Computed values

With r2SCAN+rVV10, we obtain for orthorhombic AgTeF5 (Pnma) a Vzz at the Ag nucleus of 1.63 ×10²¹ V/m², a silver electric field gradient (EFG) asymmetry parameter of 0.97, a Vzz at the Te nucleus of -37.4 ×10²¹ V/m² and a tellurium electric field gradient (EFG) asymmetry parameter of 0.02.